Crystal; Symmetry; Functional; Remark; Energy of mixing from AgCu3Ni2Sn2 and InCu3Ni2Sn2 in the R-3m structure [meV/atom]
monoclinic InAgCu6Ni4Sn4; C2/m; AM05; doubtful: it includes the strain energy of another functional's geometry; 26.47